We ran HSE06-D3(BJ)//r²SCAN+rVV10 on the reaction Zr(tfac)* + Htfac(g) → Zr(tfac)2* + H* (on O) (tfac = trifluoroacetylacetonate) at a top Zr atom (originally bonded to 6 O) on clean (1̄11) facet of m-ZrO₂ (1.33 nm² cell) (remark: not checked against measurements; a state may be metastable) and found that its ligand-uptake reaction energy is -2.27 eV.